Computed values

Calculations on NiSrSi2O6 (C2/c, no. 15) with r2SCAN+U yield an energy separation to the next valence band of the same spin of 0.03 eV.